Simulation summary

Compound  Space group  Theory  Remark  Energy of mixing from MgSc2In and CdSc2In in the P4/mmm structure [meV/atom]
Mg2CdSc6In3  C2/m  PET-MAD-S 1.6 (machine-learned potential)  doubtful: the cell and its end members may not have kept one structure  5.399